DFT results

1. Ga4PAs2Sb (Pmm2): LDA (remark: doubtful: the gap is so narrow that the bands may be inverted) hole eff. mass (directional harmonic avg.) 0.067 m_e
2. α-PtO2 (P-3m1), 2D slab, 3 layers: LDA (VWN) hole eff. mass (directional harmonic avg.) 1.944 m_e